First-principles data

Within transition-state theory on optB88-vdW//r2SCAN+rVV10, the reaction Ru(tmm)(CO)3 → Ru(tmm)(CO)2* + CO* (Ru(tmm)(CO)3 = tricarbonyl(trimethylenemethane)ruthenium) at a full inhibitor layer of pyridine (bound by pyridine → C5H4N* + H*; 3.8 per nm²) on clean C54-TiSi2(001) (1.57 nm² cell, gas at 10 Pa) (remark: not checked against measurements; from a constrained structure, not a true saddle; the slab has a lower form; the top may be a constrained point on the way into the layer; with estimated vibrations) is found to have a log10(net TOF / s⁻¹) at 150 °C, without competing reactions of -23.7, a log10(net TOF / s⁻¹) at 250 °C, without competing reactions of -19.6 and a log10(net TOF / s⁻¹) at 350 °C, without competing reactions of -16.8.